DFT results

r2SCAN predicts that La2Ni4AgAs3 [P-4m2] has a reflectivity (450 nm) of 44 %, a reflectivity (550 nm) of 44 %, a reflectivity (633 nm) of 47 % and a reflectivity (650 nm) of 47 %.

r2SCAN+rVV10 predicts that GeI3Br4 [Amm2] has a reflectivity (450 nm) of 24 %, a reflectivity (550 nm) of 16 %, a reflectivity (633 nm) of 29 % and a reflectivity (650 nm) of 32 %.

r2SCAN gives Sr2PdSi2 [C2/m] a reflectivity (450 nm) of 39 %, a reflectivity (550 nm) of 44 %, a reflectivity (633 nm) of 44 % and a reflectivity (650 nm) of 45 %.

r2SCAN gives Be17W2 [R-3m] a reflectivity (450 nm) of 44 %, a reflectivity (550 nm) of 45 %, a reflectivity (633 nm) of 49 % and a reflectivity (650 nm) of 49 %.

r2SCAN predicts that IrRh2Te6 [C2/m] has a reflectivity (450 nm) of 54 %, a reflectivity (550 nm) of 52 %, a reflectivity (633 nm) of 52 % and a reflectivity (650 nm) of 51 %.

r2SCAN gives ZnPt2Zr2 [P4/mbm] a reflectivity (450 nm) of 48 %, a reflectivity (550 nm) of 52 %, a reflectivity (633 nm) of 50 % and a reflectivity (650 nm) of 52 %.

r2SCAN gives In3Ir5 [Cmmm] a reflectivity (450 nm) of 55 %, a reflectivity (550 nm) of 56 %, a reflectivity (633 nm) of 61 % and a reflectivity (650 nm) of 61 %.

r2SCAN predicts that Ga9In2Sr3 [Immm] has a reflectivity (450 nm) of 65 %, a reflectivity (550 nm) of 62 %, a reflectivity (633 nm) of 61 % and a reflectivity (650 nm) of 60 %.